Computed values

adsorbed Rh(PF3)2 on Rh(211) was studied in r²SCAN+rVV10//rev-vdW-DF2 (remark: the same calculation in rev-vdW-DF2 missed its lab check; some starts fell apart, so it may be short-lived; the slab's lower magnetic state isn't used), where its formation energy (against Rh(s), HF(g), PH3(g) and H2(g)) equals -6.75 eV.
the adsorbate cyclo[C(CCH)CCHCHCH] on a CoAl(110) slab with Al and Co both in the terminating layer was studied in optB88-vdW//rev-vdW-DF2 (remark: the same calculation in rev-vdW-DF2 missed its lab check), where its formation energy (against CH4(g) and H2(g)) equals 7.84 eV.
Within DD-PBE0, N on O's site in amorphous In2O3 (at an O site originally bonded to In at 2.06 Å, In at 2.13 Å, In at 2.21 Å, In at 2.44 Å, Fermi level at the conduction band minimum, against ½N2 and ½O2) (remark: a learned potential made the glass; not checked against measurements, and a related check on crystals missed; one site in one model) is found to have a formation energy (charge +1) of 5.23 eV and a formation energy (charge -1) of 3.99 eV.
adsorbed Ti(NH)Cl on N/Ti-terminated TiN(100) was studied in rev-vdW-DF2 (remark: this method missed its lab check), where its formation energy (against Ti(s), HCl(g), NH3(g) and H2(g)) equals -2.45 eV.
Within r²SCAN+rVV10//rev-vdW-DF2, OH adsorbed on Si-terminated CoSi2(111) precovered with 10.8 O per nm² (1.12 nm² cell) (remark: the same calculation in rev-vdW-DF2 missed its lab check on clean surfaces; the surface itself rearranges; the layer rearranges into a lower form than its reference; an adsorbed state may be short-lived; the layer has a lower arrangement that the search missed; may include a further rebuilding of the surface) is found to have a formation energy (against H2O(g) and H2(g)) of -2.02 eV and a change in adsorption energy from the clean surface (positive if weaker) of -1.19 eV.
Within rev-vdW-DF2, adsorbed Zn(C2H5)2Cl on Ru(0001) (remark: this method missed its lab check) is found to have a formation energy (against Zn(s), CH4(g), HCl(g) and H2(g)) of 0.77 eV.
Within optB88-vdW//rev-vdW-DF2, adsorbed C2H5 on Pt(111) (remark: the same calculation in rev-vdW-DF2 missed its lab check) is found to have a formation energy (against CH4(g) and H2(g)) of 0.65 eV.
Within rev-vdW-DF2, adsorbed CHCHCCHO on Cu(111) (remark: this method missed its lab check) is found to have a formation energy (against CH4(g), H2O(g) and H2(g)) of 6.02 eV.
Within DFT (r2SCAN), amorphous indium zinc oxide (1:3 In:Zn) with one O replaced by N (former O site (originally 3 × Zn at 1.95/1.99/2.04 Å, 1 × In at 2.08 Å), EF at CB edge, vs. 1/2 N2 and 1/2 O2) (remark: a learned potential made the glass; not checked against measurements, and a related check on crystals missed; one site in one model; may include the glass's own relaxation) is found to have a formation energy (charge +1) of 4.99 eV and a formation energy (charge -1) of 4.26 eV.
Ni(cyclo[C(CHCH3)CHCHCHCH])(EtCp) adsorbed on Ni/Si-terminated NiSi(111) was studied in rev-vdW-DF2 (remark: this method missed its lab check; some starts fell apart, so it may be short-lived), where its formation energy (against Ni(s), CH4(g) and H2(g)) equals 11.95 eV.
Within rev-vdW-DF2, the cyclo[CH(O)CHCHCHCHCH] surface species on molybdenum (111) (remark: this method missed its lab check) is found to have a formation energy (against H2O(g), CH4(g) and H2(g)) of 4.24 eV.
Within r²SCAN+rVV10//rev-vdW-DF2, SiClCH3* on the Si-terminated hexagonal MoSi2(10-11) surface (remark: the same calculation in rev-vdW-DF2 missed its lab check) is found to have a formation energy (against CH4(g), SiH4(g), HCl(g) and H2(g)) of -1.64 eV.
interstitial fluorine in amorphous indium zinc oxide (In:Zn = 1:1) (fluoride site at q = -1, F–Zn bond lengths 2.00, 2.11 and 2.27 Å, EF at the CBM, referenced to ½F2) was studied in hybrid DFT (HSE06) (remark: a learned potential made the glass; not checked against measurements; one site in one model), where its formation energy (charge -1) equals -2.47 eV.
Within HISS, interstitial oxygen in amorphous gallium zinc oxide (Ga:Zn = 1:2) (at a site where it rests at charge 0 as a peroxide ion, with O bonded to Zn at 1.97 Å, Zn at 2.04 Å, Zn at 2.20 Å, and O bonded to Zn at 2.01 Å, Ga at 2.20 Å, Zn at 2.50 Å, Fermi level at the conduction band minimum, against ½O2) (remark: a learned potential made the glass; not checked against measurements, and a related check on crystals missed; a single hole may be bound too weakly; one site in one model) is found to have a formation energy (charge -1) of -0.77 eV.
SiF2CH3 adspecies on the Si-terminated (011) surface of PtSi (cell axes b < a < c) was studied in RPBE//rev-vdW-DF2 (remark: the same calculation in rev-vdW-DF2 missed its lab check), where its formation energy (against CH4(g), SiH4(g), HF(g) and H2(g)) equals -2.49 eV.
Within r²SCAN+rVV10//rev-vdW-DF2, SiI on the Si-terminated (10-12) surface of NbSi2 (remark: the same calculation in rev-vdW-DF2 missed its lab check; a pose with a barely broken bond is lower; some starts fell apart, so it may be short-lived) is found to have a formation energy (against SiH4(g), HI(g) and H2(g)) of -1.77 eV.
Within DFT (r2SCAN), an interstitial N2 molecule in amorphous In-Ga oxide (In:Ga = 1:1) (at a site beside a void where it rests at charge 0 as an N2 molecule, with N bonded to no metal, and N bonded to no metal, Fermi level at the conduction band minimum, against N2 gas) (remark: a learned potential made the glass; not checked against measurements; without dispersion; one site in one model) is found to have a formation energy (charge 0) of 0.86 eV.
Within optB88-vdW//rev-vdW-DF2, adsorbed CH3O on Co(0001) (remark: the same calculation in rev-vdW-DF2 missed its lab check) is found to have a formation energy (against CH4(g), H2O(g) and H2(g)) of 0.26 eV.
Within HISS, interstitial hydrogen in amorphous indium gallium zinc oxide (In:Ga:Zn = 2:1:1) (mean over sites, Fermi level at the conduction band minimum, against ½H2) (remark: a learned potential made the glass; not checked against measurements) is found to have a formation energy (charge +1) of -0.47 eV and a formation energy (charge -1, counting only the hydride at -1) of 0.91 eV.
TiF2 adsorbed on Si/Ti-terminated C54-TiSi2(131) (axes a < b < c) was studied in RPBE//rev-vdW-DF2 (remark: the same calculation in rev-vdW-DF2 missed its lab check), where its formation energy (against Ti(s), HF(g) and H2(g)) equals -4.62 eV.
one N atom replacing one O atom in amorphous In-Ga-Zn oxide (In:Ga:Zn atomic ratio 2:3:1) (in place of an O atom that was bonded to Ga at 1.85 and 2.02 Å and In at 2.09 Å, Fermi level at the bottom of the conduction band, with 1/2 N2 and 1/2 O2 as references) was studied in DFT (r2SCAN) (remark: a learned potential made the glass; not checked against measurements, and a related check on crystals missed; one site in one model; includes a lasting rearrangement of the glass), where its formation energy (charge -1) equals 4.12 eV.
TiBr2 adsorbed on Al-terminated Al3Ti(110) was studied in RPBE//rev-vdW-DF2 (remark: the same calculation in rev-vdW-DF2 missed its lab check), where its formation energy (against Ti(s), HBr(g) and H2(g)) equals -3.18 eV.
CH2NC/ε-TaN(10-11) (N-terminated surface) was studied in r²SCAN+rVV10//rev-vdW-DF2 (remark: the same calculation in rev-vdW-DF2 missed its lab check), where its formation energy (against CH4(g), NH3(g) and H2(g)) equals 2.01 eV.
an interstitial O2 molecule in 3:1:1 amorphous In-Ga-Zn oxide (ratio In:Ga:Zn) (cavity-adjacent position occupied in the 0 charge state by spin-triplet O2, both O atoms uncoordinated by metal, εF at the CBM, chemical potential taken from O2 gas) was studied in DFT (r2SCAN) (remark: a learned potential made the glass; not checked against measurements, and a related check on crystals missed; without dispersion; one site in one model), where its formation energy (charge 0) equals 0.51 eV, its formation energy (charge -1) equals 0.72 eV and its formation energy (charge -2) equals 0.67 eV.